First-principles data

| formula | symmetry | case | theory | lowest zone-centre optic mode frequency (negative when imaginary) [cm⁻¹] |
|---|---|---|---|---|
| HfTiN2 | P4/mmm | +2% (001) biaxial strain, out-of-plane dimension fixed | PBEsol | 195.4 |
| SnGe | P63mc | +2.4% uniaxial strain along [0001] | MACE-MPA-0 (machine-learned potential) | 46.56 |
| Ca2H2ClBr | P4mm | - | r2SCAN+D3(BJ) | 113.2 |
| ErNbC2 | R-3m | - | PET-OMat-S (machine-learned potential) | 123.7 |
| wurtzite AlSb | P6_3mc | - | r2SCAN+D4 | 51.28 |
| ZrPI | - | sheet, +3% biaxial strain in its plane | PBEsol | 86.60 |
| PtSe2 | - | sheet, +2% biaxial strain in its plane | SevenNet-0 (machine-learned potential) | 113.6 |
| W2MoN3 | P-6m2 | +2% (0001) biaxial strain, out-of-plane dimension fixed | PET-MAD-S 1.6 (machine-learned potential) | 56.82 |
| InAu2N | P4/mmm | - | PBEsol | -236.0 |
| GeSi3 | Pmc2_1 | under +2.25% shear between [001] and [100] | Tersoff (force field) | 120.6 |
| Sr2HfSnO6 | Fm-3m | P = 4 GPa | MACE-MPA-0 (machine-learned potential) | -169.9 |
| TiRuCoNi | F-43m | - | PET-OMat-S (machine-learned potential) | 161.7 |
| YAlSi2O7 | C2/m | - | PBE | 54.64 |
| layered LiCoO2 | R-3m | biaxially strained by -1.5% in the (11-20) plane | PBEsol | 256.7 |
| La2BiAlO6 | P4/mmm | - | PBEsol | -264.7 |
| Ga2InN3 | Immm | on the lattice of Sc2InN3 | SevenNet-0+D3(BJ) (machine-learned potential) | -278.6 |